{"formula": "YAs3S6", "sg": "R-3", "xc": "HSE06 hybrid DFT", "drain-induced barrier lowering of the n-type transistor [mV/V]": 92, "mobility of electrons along the channel [cm²/(V s)]": 7.7, "rate at which polar phonons scatter the channel's electrons [per ps]": 297.3, "subthreshold swing of the n-type transistor [mV per decade]": 75}
{"formula": "orthorhombic CuHgIS", "sg": "Pna21, No. 33", "xc": "HSE06 hybrid DFT", "drain-induced barrier lowering of the n-type transistor [mV/V]": 83, "mobility of electrons along the channel [cm²/(V s)]": 82.7, "rate at which polar phonons scatter the channel's electrons [per ps]": 100.8, "subthreshold swing of the n-type transistor [mV per decade]": 75}